Computed values

Compound & System & Functional & Remark & C_Q(¹⁷O) [MHz] & Asymmetry parameter η of the electric field gradient tensor \\
\hline
a-InGaZnO$_4$ at a low density of 5.24 g/cm³ & O atom (bonded to 1 In and 2 Ga at 1.85 to 2.11 Å), defect-free quenched configuration #8 & r²SCAN & such values missed their lab check; a learned potential made the glass & 5.82 & 0.34 \\